Computed values

| Compound | Space group | Theory | Pressure derivative of the band gap [meV/GPa] | Calculated hydrostatic deformation potential of the gap (dE_g/dlnV) [eV] | Calculated volume deformation potential of the minimum direct band gap [eV] | Bulk modulus (K) [GPa] |
|---|---|---|---|---|---|---|
| BaTiOF4 | Pbcm | r2SCAN meta-GGA | 19.9 | -1.13 | -1.13 | 56.8 |
| BrHK$_2$O | P2$_1$/m, No. 11 | r2SCAN meta-GGA | 136 | -2.54 | -2.54 | 18.6 |